DFT results

Calculations on the fragmentation of adsorbed Al(C$_2$H$_5$)$_3$Br into Al(C$_2$H$_5$)$_2$Br and C$_2$H$_5$ adspecies on Al-terminated Al$_3$Ta(110) with harmonic transition-state theory on optB88-vdW//rev-vdW-DF2 (remark: the same calculation in rev-vdW-DF2 missed its lab check on barriers; only an estimate, as no saddle converged) yield a log10 of the forward rate constant in s⁻¹ (200 °C) of 8.7, a log10 of the forward rate constant in s⁻¹ (300 °C) of 9.5, a log10 of the forward rate constant in s⁻¹ (400 °C) of 10.1 and a log10 of the backward rate constant in s⁻¹ (300 °C, per site at unit coverages) of 5.2.
Calculations on SiH$_2$Cl$_2$* -> SiHCl$_2$* + H* on RhSi(011) with the MnP structure, Si-terminated, in the b < a < c setting with harmonic transition-state theory on rev-vdW-DF2 (remark: this method missed its lab check on barriers) yield a log10 of the forward rate constant in s⁻¹ (200 °C) of 12.0, a log10 of the forward rate constant in s⁻¹ (300 °C) of 11.9, a log10 of the forward rate constant in s⁻¹ (400 °C) of 11.9, a log10 of the backward rate constant in s⁻¹ (300 °C, per site at unit coverages) of 1.8 and a log10 of the reaction probability per collision from the gas (300 °C) of -0.3.
Calculations on the reaction Al(CH3)Cl2* → AlCl2* + CH3* on Rh(211) with harmonic transition-state theory on optB88-vdW//rev-vdW-DF2 (remark: the same calculation in rev-vdW-DF2 missed its lab check on barriers) yield a log10 of the forward rate constant in s⁻¹ (200 °C) of 12.2, a log10 of the forward rate constant in s⁻¹ (300 °C) of 12.2, a log10 of the forward rate constant in s⁻¹ (400 °C) of 12.3, a log10 of the backward rate constant in s⁻¹ (300 °C, per site at unit coverages) of 7.9 and a log10 of the reaction probability per collision from the gas (300 °C) of 0.0.
Calculations on the reaction SiF3CH3* → CH3* + SiF3* on Si-terminated PtSi(011) (axes b < a < c) with harmonic transition-state theory on optB88-vdW//rev-vdW-DF2 (remark: the same calculation in rev-vdW-DF2 missed its lab check on barriers) yield a log10 of the forward rate constant in s⁻¹ (200 °C) of -6.6, a log10 of the forward rate constant in s⁻¹ (300 °C) of -3.4, a log10 of the forward rate constant in s⁻¹ (400 °C) of -1.2, a log10 of the backward rate constant in s⁻¹ (300 °C, per site at unit coverages) of -11.8 and a log10 of the reaction probability per collision from the gas (300 °C) of -15.8.
Calculations on Ti(NH$_3$)Cl$_2$* → Ti(NH$_3$)Cl* + Cl* on N/Ti-terminated TiN(100) with harmonic transition-state theory on rev-vdW-DF2 (remark: this method missed its lab check on barriers) yield a log10 of the forward rate constant in s⁻¹ (200 °C) of 1.2, a log10 of the forward rate constant in s⁻¹ (300 °C) of 3.3 and a log10 of the forward rate constant in s⁻¹ (400 °C) of 4.7.
Calculations on the reaction OH* → H* + O* on Si-terminated tetragonal MoSi2(112) precovered with 12.1 O per nm² (1.24 nm² cell) with harmonic transition-state theory on r2SCAN+rVV10//rev-vdW-DF2 (remark: the same calculation in rev-vdW-DF2 missed its lab check on clean surfaces' barriers; the surface itself rearranges; the layer rearranges into a higher form than its reference, and a lower one may exist; the layer has a lower arrangement that the search missed; the barrier may be too high, as the path starts above the reactants' lowest state; may include a further rebuilding of the surface) yield a log10 of the forward rate constant in s⁻¹ (200 °C) of -6.9, a log10 of the forward rate constant in s⁻¹ (300 °C) of -3.5, a log10 of the forward rate constant in s⁻¹ (400 °C) of -1.1 and a log10 of the backward rate constant in s⁻¹ (300 °C, per site at unit coverages) of 0.0.
Calculations on the reaction Ru(cymene)(tmm)* → Ru(CH2C(CH)CH2)(cymene)* + H* on Ru(0001) (cymene: p-cymene, tmm: trimethylenemethane) with harmonic transition-state theory on rev-vdW-DF2 (remark: this method missed its lab check on barriers; the path may rise further; only an estimate, as no saddle converged) yield a log10 of the forward rate constant in s⁻¹ (200 °C) of 6.9, a log10 of the forward rate constant in s⁻¹ (300 °C) of 7.8, a log10 of the forward rate constant in s⁻¹ (400 °C) of 8.5, a log10 of the backward rate constant in s⁻¹ (300 °C, per site at unit coverages) of -18.1 and a log10 of the reaction probability per collision from the gas (300 °C) of 0.0.
With harmonic transition-state theory on RPBE//rev-vdW-DF2, we obtain for the reaction HF* → F* + H* on Si/Ti-terminated C54-TiSi2(131) (axes a < b < c) a log10 of the forward rate constant in s⁻¹ (200 °C) of 12.9, a log10 of the forward rate constant in s⁻¹ (300 °C) of 12.9, a log10 of the forward rate constant in s⁻¹ (400 °C) of 12.8, a log10 of the backward rate constant in s⁻¹ (300 °C, per site at unit coverages) of 0.8 and a log10 of the reaction probability per collision from the gas (300 °C) of 0.0.
With harmonic transition-state theory on rev-vdW-DF2, we obtain for the reaction chd* → cyclo[CH2CHCHCHCHCH]* + H* on Al-terminated RuAl(100) (chd: 1,3-cyclohexadiene) (remark: this method missed its lab check on barriers; the program warned about an electronic state) a log10 of the forward rate constant in s⁻¹ (200 °C) of 3.0, a log10 of the forward rate constant in s⁻¹ (300 °C) of 4.9, a log10 of the forward rate constant in s⁻¹ (400 °C) of 6.2, a log10 of the backward rate constant in s⁻¹ (300 °C, per site at unit coverages) of 4.8 and a log10 of the reaction probability per collision from the gas (300 °C) of 0.0.
With harmonic transition-state theory on RPBE//rev-vdW-DF2, we obtain for the reaction MoCp(CO)3* → MoCp(CO)2* + CO* on Mo(110) a log10 of the forward rate constant in s⁻¹ (200 °C) of 8.8, a log10 of the forward rate constant in s⁻¹ (300 °C) of 9.6, a log10 of the forward rate constant in s⁻¹ (400 °C) of 10.2 and a log10 of the backward rate constant in s⁻¹ (300 °C, per site at unit coverages) of 7.9.
With harmonic transition-state theory on optB88-vdW//rev-vdW-DF2, we obtain for CH$_3$CH$_2$CH$_2$CH$_2$* → CH$_3$CH$_2$CH$_2$CH* + H* on Ni/Si-terminated NiSi(111) (remark: the same calculation in rev-vdW-DF2 missed its lab check on barriers; the barrier may be too low, as DFT didn't follow the whole path) a log10 of the forward rate constant in s⁻¹ (200 °C) of -1.4, a log10 of the forward rate constant in s⁻¹ (300 °C) of 1.1, a log10 of the forward rate constant in s⁻¹ (400 °C) of 2.9 and a log10 of the backward rate constant in s⁻¹ (300 °C, per site at unit coverages) of 1.9.
With harmonic transition-state theory on r2SCAN+rVV10//rev-vdW-DF2, we obtain for the reaction cyclo[CH2CH2CH2CHCHCH]* → chd* + H* on Si-terminated TiSi(210) (axes b < c < a) (chd: 1,3-cyclohexadiene) (remark: the same calculation in rev-vdW-DF2 missed its lab check on barriers) a log10 of the forward rate constant in s⁻¹ (200 °C) of 4.7, a log10 of the forward rate constant in s⁻¹ (300 °C) of 6.0, a log10 of the forward rate constant in s⁻¹ (400 °C) of 7.0 and a log10 of the backward rate constant in s⁻¹ (300 °C, per site at unit coverages) of 7.7.
Calculations on the reaction Al(CH3CH(CH2)CH3)2(Me-amd)* → Al(CH3CH(CH2)CH3)2* + Me-amd* on Al/Co-terminated CoAl(110) (Me-amd: N,N'-dimethylacetamidinate) with harmonic transition-state theory on RPBE//rev-vdW-DF2 (remark: the program warned about an electronic state; the reactant is unbound in this method, so this means little) yield a log10 of the forward rate constant in s⁻¹ (200 °C) of 11.6, a log10 of the forward rate constant in s⁻¹ (300 °C) of 11.9 and a log10 of the forward rate constant in s⁻¹ (400 °C) of 12.0.
Calculations on the reaction AlH2I* → AlH2* + I* on Al-terminated θ-CuAl2(001) with harmonic transition-state theory on r2SCAN+rVV10//rev-vdW-DF2 (remark: the same calculation in rev-vdW-DF2 missed its lab check on barriers) yield a log10 of the forward rate constant in s⁻¹ (200 °C) of 10.7, a log10 of the forward rate constant in s⁻¹ (300 °C) of 11.0, a log10 of the forward rate constant in s⁻¹ (400 °C) of 11.3, a log10 of the backward rate constant in s⁻¹ (300 °C, per site at unit coverages) of 9.8 and a log10 of the reaction probability per collision from the gas (300 °C) of 0.0.
With harmonic transition-state theory on RPBE//rev-vdW-DF2, we obtain for the surface reaction CHC* + O* ⟶ C2* + OH* on the Ir(111) slab a log10 of the forward rate constant in s⁻¹ (200 °C, per site at unit coverages) of -3.1, a log10 of the forward rate constant in s⁻¹ (300 °C, per site at unit coverages) of -0.2, a log10 of the forward rate constant in s⁻¹ (400 °C, per site at unit coverages) of 1.8 and a log10 of the backward rate constant in s⁻¹ (300 °C, per site at unit coverages) of 8.0.
Calculations on CH$_3$CH(CH)CH$_3$* → CH$_3$CH(C)CH$_3$* + H* on Al/Ni-terminated NiAl(110) with harmonic transition-state theory on rev-vdW-DF2 (remark: this method missed its lab check on barriers) yield a log10 of the forward rate constant in s⁻¹ (200 °C) of 10.7, a log10 of the forward rate constant in s⁻¹ (300 °C) of 11.2, a log10 of the forward rate constant in s⁻¹ (400 °C) of 11.5 and a log10 of the backward rate constant in s⁻¹ (300 °C, per site at unit coverages) of 7.5.
Calculations on the elementary step SiH$_2$CH$_3$* → CH$_3$* + SiH$_2$* on Si-terminated IrSi(011) (b < a < c setting) with harmonic transition-state theory on RPBE//rev-vdW-DF2 yield a log10 of the forward rate constant in s⁻¹ (200 °C) of 3.1, a log10 of the forward rate constant in s⁻¹ (300 °C) of 4.8, a log10 of the forward rate constant in s⁻¹ (400 °C) of 5.9 and a log10 of the backward rate constant in s⁻¹ (300 °C, per site at unit coverages) of 2.4.
With harmonic transition-state theory on rev-vdW-DF2, we obtain for the elementary step Mo(NH$_2$)F$_2$* → MoF$_2$* + NH$_2$* on the Mo/N termination of β-Mo$_2$N(001) (remark: this method missed its lab check on barriers) a log10 of the forward rate constant in s⁻¹ (200 °C) of 4.2, a log10 of the forward rate constant in s⁻¹ (300 °C) of 5.7, a log10 of the forward rate constant in s⁻¹ (400 °C) of 6.8 and a log10 of the backward rate constant in s⁻¹ (300 °C, per site at unit coverages) of 8.6.
Calculations on the reaction Co(tmeda)Cl2* + Si* → Co(tmeda)Cl* + SiCl* on Si-terminated CoSi2(111) (tmeda: tetramethylethylenediamine) with harmonic transition-state theory on optB88-vdW//rev-vdW-DF2 (remark: the same calculation in rev-vdW-DF2 missed its lab check on barriers; only an estimate, as no saddle converged) yield a log10 of the forward rate constant in s⁻¹ (200 °C, per site at unit coverages) of 7.7, a log10 of the forward rate constant in s⁻¹ (300 °C, per site at unit coverages) of 8.2, a log10 of the forward rate constant in s⁻¹ (400 °C, per site at unit coverages) of 8.6 and a log10 of the backward rate constant in s⁻¹ (300 °C, per site at unit coverages) of 2.3.
Calculations on AlHF* → AlF* + H* on Al/Rh-terminated RhAl(110) with harmonic transition-state theory on r2SCAN+rVV10//rev-vdW-DF2 (remark: the same calculation in rev-vdW-DF2 missed its lab check on barriers; a bond is so stretched that an adsorbate may be little more than its pieces) yield a log10 of the forward rate constant in s⁻¹ (200 °C) of 13.0, a log10 of the forward rate constant in s⁻¹ (300 °C) of 13.0 and a log10 of the forward rate constant in s⁻¹ (400 °C) of 13.0.
Calculations on SiH$_2$Cl_ad → SiHCl_ad + H_ad on the (010) facet of ScSi terminated by both Sc and Si (axis lengths c < a < b) with harmonic transition-state theory on rev-vdW-DF2 (remark: this method missed its lab check on barriers; no saddle, as the path falls straight to the products) yield a log10 of the forward rate constant in s⁻¹ (200 °C) of 11.8, a log10 of the forward rate constant in s⁻¹ (300 °C) of 11.8, a log10 of the forward rate constant in s⁻¹ (400 °C) of 11.8 and a log10 of the backward rate constant in s⁻¹ (300 °C, per site at unit coverages) of 12.4.
Calculations on the elementary step *Al(acac)Cl → *AlCl + *acac over Al/Sc-terminated Al$_3$Sc(111) (acac: acetylacetonate) with harmonic transition-state theory on RPBE//rev-vdW-DF2 (remark: DFT didn't follow the whole path) yield a log10 of the forward rate constant in s⁻¹ (200 °C) of -0.1, a log10 of the forward rate constant in s⁻¹ (300 °C) of 2.1, a log10 of the forward rate constant in s⁻¹ (400 °C) of 3.6 and a log10 of the backward rate constant in s⁻¹ (300 °C, per site at unit coverages) of 1.8.
With harmonic transition-state theory on optB88-vdW//rev-vdW-DF2, we obtain for surface decomposition of SiCl$_2$F* to SiCl$_2$* + F* on the Si termination of Mo$_3$Si(110) (remark: the same calculation in rev-vdW-DF2 missed its lab check on barriers) a log10 of the forward rate constant in s⁻¹ (200 °C) of 6.0, a log10 of the forward rate constant in s⁻¹ (300 °C) of 7.3, a log10 of the forward rate constant in s⁻¹ (400 °C) of 8.1 and a log10 of the backward rate constant in s⁻¹ (300 °C, per site at unit coverages) of 10.0.
Calculations on CH$_3$N(CH$_3$)CH$_2$CN(CH$_3$)CH$_3$* → CH$_3$N(CH$_2$)CH$_2$CN(CH$_3$)CH$_3$* + H* on Ni(111) with harmonic transition-state theory on r2SCAN+rVV10//rev-vdW-DF2 (remark: the same calculation in rev-vdW-DF2 missed its lab check on barriers) yield a log10 of the forward rate constant in s⁻¹ (200 °C) of 5.7, a log10 of the forward rate constant in s⁻¹ (300 °C) of 7.0, a log10 of the forward rate constant in s⁻¹ (400 °C) of 7.9 and a log10 of the backward rate constant in s⁻¹ (300 °C, per site at unit coverages) of 5.7.